Computed values

According to r²SCAN+SOC, CsMo3S3 (P63/m) (remark: The undoped crystal's own electrons and holes change the coefficient by 10 μV/K or more up to 10²⁰ per cm³ at 300 K, up to 10²⁰ at 600 K and up to 10²⁰ at 900 K, and the second set's often at heavier doping and lower temperature too. Those values, of which some even have their sign reversed, hang on the gap, and on giving electrons and holes the same relaxation time. r2SCAN usually makes a gap too narrow. HSE06 gives these bands a gap of 0.02 eV) has a S (undoped, τ ∝ 1/DOS, 300 K) of -2 uV/K, a S (undoped, τ ∝ 1/DOS, 600 K) of -4 uV/K and a S (undoped, τ ∝ 1/DOS, 900 K) of -2 uV/K.
According to r²SCAN+SOC, CuTe2Br (P21/c) (remark: The undoped crystal's own electrons and holes change the coefficient by 10 μV/K or more up to 10¹⁸ per cm³ at 600 K and up to 10²⁰ at 900 K, and the second set's often at heavier doping and lower temperature too. Those values, of which some even have their sign reversed, hang on the gap, and on giving electrons and holes the same relaxation time. r2SCAN usually makes a gap too narrow. HSE06 gives these bands a gap of 1.25 eV) has a S (undoped, τ ∝ 1/DOS, 600 K) of -549 uV/K and a S (undoped, τ ∝ 1/DOS, 900 K) of -374 uV/K.
According to HSE06+SOC, CaBi₄S₇ (Cm) has a S (undoped, τ ∝ 1/DOS, 600 K) of -637 uV/K and a S (undoped, τ ∝ 1/DOS, 900 K) of -524 uV/K.
According to r²SCAN+SOC, Sb2TeS5 (Cmcm) (remark: The undoped crystal's own electrons and holes change the coefficient by 10 μV/K or more up to 10¹⁹ per cm³ at 600 K and up to 10²⁰ at 900 K, and the second set's often at heavier doping and lower temperature too. Those values, of which some even have their sign reversed, hang on the gap, and on giving electrons and holes the same relaxation time. r2SCAN usually makes a gap too narrow. HSE06 gives these bands a gap of 0.65 eV) has a S (undoped, τ ∝ 1/DOS, 300 K) of -614 uV/K, a S (undoped, τ ∝ 1/DOS, 600 K) of -384 uV/K and a S (undoped, τ ∝ 1/DOS, 900 K) of -293 uV/K.
At the HSE06+SOC level, HfS2 (R-3m) shows a S (undoped, τ ∝ 1/DOS, 900 K) of -220 uV/K.
According to r²SCAN+SOC, AuTeI (P2₁/c) (remark: The undoped crystal's own electrons and holes change the coefficient by 10 μV/K or more up to 10¹⁸ per cm³ at 600 K and up to 10¹⁹ at 900 K, and the second set's often at heavier doping and lower temperature too. Those values hang on the gap, and on giving electrons and holes the same relaxation time. r2SCAN usually makes a gap too narrow. HSE06 gives these bands a gap of 1.15 eV) has a S (undoped, τ ∝ 1/DOS, 600 K) of -5 uV/K and a S (undoped, τ ∝ 1/DOS, 900 K) of -14 uV/K.
At the r²SCAN+SOC level, MgZrN₂ (R3̄m) shows a S (undoped, τ ∝ 1/DOS, 900 K) of -743 uV/K.
According to r²SCAN+SOC, P-gold(I) bromide has a S (undoped, τ ∝ 1/DOS, 900 K) of -492 uV/K.